With MP2 (Psi4, basis: jun-cc-pV(Q+d)Z), we obtain for CO₂ release from F(H₃SiO)₂Si-OCOF an energy of reaction of -1.125 eV.

With HSE06 with spin–orbit coupling, we obtain for Se for Ge in plane 5 (site 3, with 1 Ge and 3 Si as neighbours) at a contact of amorphous Ti0.50(Si,Ge)0.50 on Si0.5Ge0.5, sample 4 a segregation energy with respect to a bulk site of -0.45 eV and an electron SBH shift of -0.602 eV.

Calculations on a Σ5(310) GB in Cu with interstitial S at site 1 and substitutional S at the expanded site with PET-MAD (a learned potential) yield an E_seg per defect of -0.95 eV and an excess free volume of 1.94 angstrom.

Calculations on P moving along the O-Si⁴⁺-O linkage at the (111) Si/SiO₂ boundary strained by +3.7% (structure E, system charge +1, around site 34, 155° and 145° Si-O-Si bridges) with HSE06 (CP2K, on a learned potential's structure) yield a formation energy ΔE_f w.r.t. the atom in c-Si and a host carrying the same net charge of 1.82 eV.